Simulation summary

DFT-HSE06 predicts that interstitial C near the interface between nitrided SiO<sub>2</sub> and the polar faces of 4H-SiC (0.4 Å into the 4H-SiC from interface 1, the Si face, (0001), of 4H-SiC against nitrided SiO2, bonded to 4 Si at charge +2, bonded to 4 Si at charge -2) (remark: one site in one model; the defect moves or rebonds away from this site; this method missed its lab check) has an isotropic C-13 hyperfine coupling of the atom with the most spin at charge state 0 of 45.5 MHz.

DFT-HSE06 gives C on O's site with added H near the interface of amorphous SiO2 on amorphous InGaZnO4 (model 2) (6.6 Å into the amorphous InGaZnO4 from interface 1) (remark: one site in one model; the passivant doesn't stay bonded at the defect; this method missed its lab check) an isotropic C-13 hyperfine coupling of the atom with the most spin at charge state 0 of 70.7 MHz.